| crystal | space group | system | method | remark | surface energy [J/m²] |
|---|---|---|---|---|---|
| (11-20)-oriented rhombohedral Al<sub>3</sub>As<sub>5</sub>BGa surface | R3m, #160 | film 7.8 angstroms in thickness | r²SCAN | - | 0.68 |
| (010)-oriented monoclinic FSeTl<sub>3</sub> surface | P2<sub>1</sub>/m, #11 | film 8.5 angstroms in thickness | r²SCAN | - | 0.16 |
| (10-10)-oriented hexagonal Ti<sub>5</sub>Zr surface | P-62m, #189 | film 4.4 angstroms in thickness | BEEF-vdW | doubtful: it includes the strain energy of another functional's geometry | 2.02 |
| (101)-oriented tetragonal AlGa<sub>2</sub>Ir<sub>3</sub> surface | P4/mmm, #123 | film 8.6 angstroms in thickness | MS1 | doubtful: it includes the strain energy of another functional's geometry | 2.33 |
| Al2B3P4As | R3m | (11-20) surface, 5.2 Å film | r²SCAN | - | 1.01 |
| Sc2GaSn3 | I41/amd | (001) surface, 15.1 Å film | r²SCAN | - | 0.89 |
| (10-10)-oriented hexagonal GeTaW surface | P-62m, #189 | film 12.2 angstroms in thickness | PET-MAD-S 1.6 (machine-learned potential) | - | 2.56 |
| (010)-oriented orthorhombic AgBa<sub>2</sub>Sr surface | Pnma, #62 | film 16.6 angstroms in thickness | HSE | doubtful: it includes the strain energy of another functional's geometry | 0.35 |